When PdCs4Te2Br2 in Cmmm, #65 is calculated with r2SCAN+rVV10, the total magnetic moment per atom is 0.00 μB/atom.
When Bi4TeSe5 in P2/m is calculated with r2SCAN+rVV10, the total magnetic moment per atom is 0.00 μB/atom.